Simulation summary

Task: estimate the rev-vdW-DF2 result for Cl$_4$OW (#79).
Answer: formation energy -1.36 eV/atom
When Cl4OW (I4) is measured, the formation enthalpy is -671 kJ/mol (298 K).

Task: estimate the BEEF-vdW, with its ensemble's spread result for Ru$_2$SiV (#225).
Answer: formation energy -0.56 eV/atom

Q: What does HSE06+D3 give for LiO$_8$V$_3$ (#11)?
A: The formation energy is -2.31 eV/atom.

Task: estimate the r²SCAN result for C15 V$_2$Zr.
Answer: formation energy 0.06 eV/atom